crystal  space group  system  theory  result
TiSi3C4  P3m1, trigonal  +0.8% uniaxial deformation along [1-100]  r2SCAN  energy relative to the unstrained cell 0.836 meV/atom; uniaxial stress, positive in tension 3.165 GPa
TeAsCl  P63mc, hexagonal  -2.4% uniaxial deformation along [1-100]  rVV10  energy relative to the unstrained cell 2.919 meV/atom; uniaxial stress, positive in tension -1.415 GPa
MgYScHfO6  R3, rhombohedral  biaxially strained by -2.4% in the (0001) plane  PBEsol  energy relative to the unstrained cell 15.19 meV/atom; mean in-plane stress, positive in tension -8.577 GPa
RuAl2  Fddd, orthorhombic  +0.75% uniaxial deformation along [010]  r2SCAN  energy relative to the unstrained cell 0.753 meV/atom; uniaxial stress, positive in tension 2.317 GPa
rhombohedral perovskite lanthanum aluminate  -  biaxially strained by -3% in the (0001) plane  PBEsol+D3(BJ)  energy relative to the unstrained cell 29.37 meV/atom; mean in-plane stress, positive in tension -15.50 GPa
Sr3CaBr8  I4/mmm  +3% uniaxial strain along [001], other dimensions held  r2SCAN+rVV10  energy relative to the unstrained cell 6.055 meV/atom; uniaxial stress, positive in tension 1.942 GPa
Bi2Te2O7  C2/m, monoclinic  +2% uniaxial deformation along [100]  PET-MAD-S 1.6+D3(BJ) (machine-learned potential)  energy relative to the unstrained cell 2.316 meV/atom; uniaxial stress, positive in tension 2.321 GPa
CsK4CuO2Se  P4/mmm  +1.5% uniaxial strain along [001]  mBEEF  energy relative to the unstrained cell 1.090 meV/atom; uniaxial stress, positive in tension 0.698 GPa
Mg7S2Se3Te2  R3m, rhombohedral  biaxially strained by +1% in the (0001) plane  r2SCAN  energy relative to the unstrained cell 1.470 meV/atom; mean in-plane stress, positive in tension 0.858 GPa
InGaAlP3  P3m1  +1% biaxial strain in the (0001) plane  PET-OMAD-S (machine-learned potential)  energy relative to the unstrained cell 2.057 meV/atom; mean in-plane stress, positive in tension 1.506 GPa
ordered Mg0.25Zn0.75Te  P-43m, cubic  +3% (110) biaxial strain, out-of-plane dimension fixed  LDA  energy relative to the unstrained cell 17.02 meV/atom; mean in-plane stress, positive in tension 2.912 GPa
AlGa2NAs2  Imm2, orthorhombic  +0.75% uniaxial deformation along [100]  r2SCAN+D3(BJ)-ATM  energy relative to the unstrained cell 0.542 meV/atom; uniaxial stress, positive in tension 1.291 GPa